First-principles data

Sc3N2S (P63/mmc); r²SCAN; net moment: 0.0 μB/atom
Bi2SrS4 (R-3m); r²SCAN; net moment: 0.0 μB/atom